Calculated properties

| compound | space group | theory | result |
|---|---|---|---|
| LaNi2Si2 | I4/mmm | DFT-r2SCAN | CIELAB lightness L* 70; a* value 1; CIE b* 0.00; C* value in CIELAB color space 2 |
| C10H5Ag2N3O4 | Cc | r²SCAN+rVV10 | C44 26.5 GPa; C55 37.4 GPa; C66 21.1 GPa; C15 41.5 GPa; C25 11.5 GPa; C35 24.1 GPa |
| Mg5Ge3 | I4/mcm | DFT-r2SCAN | formation energy -0.18 eV/atom |
| Rb3HClF | P21/m | r²SCAN+rVV10 | number of 2p electrons per fluorine atom in filled states 5.9; normalized first moment of the occupied F 2p projected density of states about the VBM -2.74 eV |